[r2SCAN with spin–orbit coupling] Lu₂Zn₁₇ (space group R-3m), r2SCAN-relaxed structure: average Fermi velocity = 7.91 ×10⁵ m/s
[r²SCAN] Pd3Pb (space group Pm-3m), r2SCAN structure: average Fermi velocity = 4.18 ×10⁵ m/s
[r²SCAN] YAlSi (space group Cmcm), r2SCAN structure, axes a < c < b: average Fermi velocity = 7.43 ×10⁵ m/s
[r²SCAN] Hg₂K (space group Imma), r2SCAN-optimized geometry with lattice parameters a < b < c: average Fermi velocity = 6.71 ×10⁵ m/s